We ran transition-state theory on r2SCAN+rVV10 on the reaction [C2H3O2]* + HfCp(NMe2)3 → NMe2* + [C2H3O2]Hf(C5H5)(NMe2)2 (HfCp(NMe2)3 = (cyclopentadienyl)tris(dimethylamido)hafnium) at a full inhibitor layer of acetic acid (bound by AcOH + OH* → C2H3O2* + H2O; 3.4 per nm²) on OH-terminated amorphous SiO2 (4.1 OH nm⁻²) (1.45 nm² periodic slab, gas held at 10 Pa) (remark: not checked against measurements; an unconfirmed saddle; one patch of a glass that a learned potential made; the slab has a lower form; with estimated vibrations) and found that its base-10 logarithm of the Arrhenius A factor for reaction from the adsorbed precursor state in s⁻¹ at 250 °C is 10.2 and its log10 k_fwd (k_fwd in s⁻¹, adsorbed reactant) at 250 °C is 0.3.

When the reaction RuO4 → RuO4* (in which the surface's Si-N bond parts) at a full inhibitor layer of butylamine (bound by BuNH2 → C4H11N*; 1.7 per nm²) on amorphous Si3N4 with 4.3 NH2 and 4.3 NH per nm² (1.16 nm² cell, gas at 10 Pa) is calculated with transition-state theory on r2SCAN+rVV10 (remark: not checked against measurements; from a constrained structure, not a true saddle; its edge-sharing tetrahedra may be unusually reactive; one patch of a glass that a learned potential made; the adsorbed precursor is ionized, so this holds only at about one per cell; the slab has a lower form; with estimated vibrations), the base-10 logarithm of the Arrhenius A factor for reaction from the adsorbed precursor state in s⁻¹ at 250 °C is 12.3 and the log10 k_fwd (k_fwd in s⁻¹, adsorbed reactant) at 250 °C is -29.5.

We ran transition-state theory on r2SCAN+rVV10 on the reaction Ru(cymene)(chd) → Ru(cymene)* + chd* (Ru(cymene)(chd) = (1,3-cyclohexadiene)(p-cymene)ruthenium) at a full inhibitor layer of acetic acid (bound by AcOH → C2H3O2* + ½ H2; 7.6 per nm²) on clean Ru(0001) (1.57 nm² periodic slab, gas held at 10 Pa) (remark: not checked against measurements; a surface atom is drawn up, over an unknown barrier; from a constrained structure, not a true saddle; the inhibitors move aside, over an unknown barrier; with estimated vibrations) and found that its base-10 logarithm of the Arrhenius A factor for reaction from the adsorbed precursor state in s⁻¹ at 250 °C is 12.3 and its log10 k_fwd (k_fwd in s⁻¹, adsorbed reactant) at 250 °C is -54.4.

We ran transition-state theory on r2SCAN+rVV10 on the reaction [S]* + Ta(NMe2)5 → NMe2* + [S]Ta(NMe2)4 (Ta(NMe2)5 = pentakis(dimethylamido)tantalum) at a full inhibitor layer of butanethiol (bound by BuSH → C4H9* + S* + ½ H2; 2.7 per nm²) on clean W(110) (1.48 nm² periodic slab, gas held at 10 Pa) (remark: not checked against measurements; with estimated vibrations) and found that its base-10 logarithm of the Arrhenius A factor for reaction from the adsorbed precursor state in s⁻¹ at 250 °C is 9.6 and its log10 k_fwd (k_fwd in s⁻¹, adsorbed reactant) at 250 °C is -16.8.